Relaxed structures from a DFT study of NH2 adsorbed on GaN(0001), with three F for every four top Ga atoms

They can include metastable forms and reference structures, such as a clean host or a free molecule. Learned potentials proposed many of the starting structures, and made any amorphous part.

A slab (F9Ga48H11N49, net moment 1 μB), relaxed in r2SCAN+rVV10 with the first 57 atoms held:
117
Lattice="11.0056 0 0 -5.5028 9.5311 0 0 0 28" pbc="T T F"
H 1.827 0.012 5
H -0.903 1.589 5
H 1.827 3.165 5
H 7.33 3.189 5
H 4.599 4.766 5
H 7.33 6.342 5
H 1.827 6.366 5
H -0.903 7.943 5
H 1.827 9.519 5
N 7.339 0.003 6.02
N 4.586 1.589 5.953
N 10.085 1.589 6.02
N 1.836 3.18 6.02
N 7.339 3.174 6.02
N -0.917 4.766 5.953
N 4.582 4.766 6.02
N -3.667 6.357 6.02
N 1.836 6.351 6.02
N -0.921 7.943 6.02
N 4.586 7.943 5.953
N -3.667 9.528 6.02
Ga 3.708 0.068 6.603
Ga 0.917 1.589 6.64
Ga 6.341 1.589 6.603
Ga 3.708 3.109 6.603
Ga -1.795 3.245 6.603
Ga 0.839 4.766 6.603
Ga 6.42 4.766 6.64
Ga -1.795 6.286 6.603
Ga 3.708 6.422 6.603
Ga 0.917 7.943 6.64
Ga 6.341 7.943 6.603
Ga 3.708 9.463 6.603
N 3.668 0 8.559
N 9.171 0 8.559
N 0.917 1.589 8.559
N 6.42 1.589 8.559
N -1.834 3.177 8.559
N 3.668 3.177 8.559
N 0.917 4.766 8.559
N 6.42 4.766 8.559
N -1.834 6.354 8.559
N 3.668 6.354 8.559
N -4.586 7.943 8.559
N 0.917 7.943 8.559
Ga 1.834 0 9.197
Ga 7.337 0 9.197
Ga -0.917 1.589 9.197
Ga 4.586 1.589 9.197
Ga 1.834 3.177 9.197
Ga 7.337 3.177 9.197
Ga -0.917 4.766 9.197
Ga 4.586 4.766 9.197
Ga -3.668 6.354 9.197
Ga 1.834 6.354 9.197
Ga -0.917 7.943 9.197
Ga 4.586 7.943 9.197
N 4.608 1.577 11.129
N 1.834 3.15 11.107
N 7.336 3.171 11.149
N -0.941 4.747 11.12
N 4.565 4.789 11.112
N -3.665 6.375 11.111
N 1.835 6.361 11.148
N -0.89 7.952 11.13
N 1.828 0.003 11.151
N -0.917 1.598 11.18
N 4.585 7.937 11.18
N 1.834 9.529 11.182
Ga 3.679 3.171 11.707
Ga 0.907 4.744 11.7
Ga 6.407 4.784 11.7
Ga -1.822 6.364 11.724
Ga 9.175 0.001 11.835
Ga 0.926 1.59 11.827
Ga 6.419 1.595 11.846
Ga 9.154 3.184 11.845
Ga 3.654 6.351 11.844
Ga -4.575 7.942 11.818
Ga -1.828 9.53 11.782
Ga 0.922 7.933 11.851
N 3.691 3.17 13.6
N 0.869 4.668 13.581
N 6.363 4.85 13.58
N -1.811 6.373 13.627
N -1.811 9.527 13.703
N 9.192 0.004 13.798
N 0.955 1.606 13.803
N 6.414 1.628 13.839
N -4.541 7.925 13.794
N 0.929 7.894 13.838
N 9.118 3.216 13.862
N 3.625 6.325 13.855
Ga 1.92 3.224 14.286
Ga 4.584 4.689 14.321
Ga -0.908 4.843 14.325
Ga -3.599 6.293 14.269
Ga 1.895 0.004 14.42
Ga -0.911 1.615 14.41
Ga 4.536 1.617 14.371
Ga 7.213 3.348 14.421
Ga 1.724 6.171 14.422
Ga -0.938 7.923 14.385
Ga 4.601 7.924 14.412
Ga 1.839 9.53 14.428
F 2.469 4.515 15.642
F 5.551 3.641 15.668
F 7.927 5.051 15.659
F 0.068 5.845 15.68
F 3.497 1.678 15.878
F -1.742 7.952 15.997
F 7.239 0.015 16.189
F -0.69 1.705 16.181
F 4.846 7.856 16.174
N -3.941 9.52 16.344
H 0.748 0.443 16.772
H -3.275 9.092 16.986

A slab (F9Ga48H11N49, net moment 1 μB), relaxed in r2SCAN+rVV10 with the first 57 atoms held:
117
Lattice="11.0056 0 0 -5.5028 9.5311 0 0 0 28" pbc="T T F"
H 1.827 0.012 5
H -0.903 1.589 5
H 1.827 3.165 5
H 7.33 3.189 5
H 4.599 4.766 5
H 7.33 6.342 5
H 1.827 6.366 5
H -0.903 7.943 5
H 1.827 9.519 5
N 7.339 0.003 6.02
N 4.586 1.589 5.953
N 10.085 1.589 6.02
N 1.836 3.18 6.02
N 7.339 3.174 6.02
N -0.917 4.766 5.953
N 4.582 4.766 6.02
N -3.667 6.357 6.02
N 1.836 6.351 6.02
N -0.921 7.943 6.02
N 4.586 7.943 5.953
N -3.667 9.528 6.02
Ga 3.708 0.068 6.603
Ga 0.917 1.589 6.64
Ga 6.341 1.589 6.603
Ga 3.708 3.109 6.603
Ga -1.795 3.245 6.603
Ga 0.839 4.766 6.603
Ga 6.42 4.766 6.64
Ga -1.795 6.286 6.603
Ga 3.708 6.422 6.603
Ga 0.917 7.943 6.64
Ga 6.341 7.943 6.603
Ga 3.708 9.463 6.603
N 3.668 0 8.559
N 9.171 0 8.559
N 0.917 1.589 8.559
N 6.42 1.589 8.559
N -1.834 3.177 8.559
N 3.668 3.177 8.559
N 0.917 4.766 8.559
N 6.42 4.766 8.559
N -1.834 6.354 8.559
N 3.668 6.354 8.559
N -4.586 7.943 8.559
N 0.917 7.943 8.559
Ga 1.834 0 9.197
Ga 7.337 0 9.197
Ga -0.917 1.589 9.197
Ga 4.586 1.589 9.197
Ga 1.834 3.177 9.197
Ga 7.337 3.177 9.197
Ga -0.917 4.766 9.197
Ga 4.586 4.766 9.197
Ga -3.668 6.354 9.197
Ga 1.834 6.354 9.197
Ga -0.917 7.943 9.197
Ga 4.586 7.943 9.197
N 1.84 0.006 11.126
N 4.608 1.574 11.128
N 1.838 3.135 11.111
N -0.944 4.76 11.139
N 4.598 4.788 11.127
N 1.827 6.338 11.139
N -3.652 6.376 11.119
N -0.886 7.933 11.14
N 4.541 7.936 11.137
N 7.33 0.011 11.173
N -0.904 1.6 11.175
N 7.323 3.198 11.175
Ga 3.684 3.174 11.705
Ga 0.908 4.718 11.719
Ga 6.4 7.943 11.69
Ga 9.169 0.014 11.814
Ga 9.157 3.183 11.842
Ga 6.425 4.825 11.795
Ga 3.644 6.335 11.818
Ga -1.828 6.369 11.797
Ga 0.943 7.927 11.831
Ga -1.821 9.518 11.767
Ga 0.937 1.569 11.851
Ga 6.415 1.607 11.851
N 3.721 3.177 13.588
N 0.899 4.594 13.607
N 6.239 8.128 13.568
N 6.407 4.986 13.718
N -1.796 6.387 13.739
N -1.786 9.488 13.682
N 9.169 0.031 13.77
N 0.98 1.528 13.838
N 9.125 3.202 13.826
N 3.598 6.297 13.802
N 1.004 7.879 13.796
N 6.4 1.646 13.858
Ga 4.505 1.603 14.348
Ga -0.871 4.791 14.338
Ga 4.479 7.915 14.349
Ga 7.336 0.012 14.434
Ga -0.896 1.607 14.421
Ga 1.971 3.136 14.365
Ga 4.571 4.703 14.363
Ga 1.734 6.13 14.411
Ga -0.825 7.944 14.378
Ga 7.24 3.357 14.461
Ga -3.56 9.427 14.455
Ga -3.482 6.294 14.651
F 2.583 4.536 15.632
F 3.119 1.666 15.681
F 5.487 3.592 15.685
F 0.113 5.788 15.695
F 8.034 4.776 15.777
N -3.523 7.91 15.817
F 4.757 7.651 16.093
F -0.874 8.362 16.111
F 7.456 0.087 16.184
F -0.687 1.857 16.159
H -4.393 7.905 16.358
H -2.715 7.936 16.447
